## triclinic AgCu2ThCl8 (space group #2)
r2SCAN+rVV10 results
electron effective mass at 9° from the b axis: 7.8 m₀
electron effective mass along a direction 16° from [101]: 17 m₀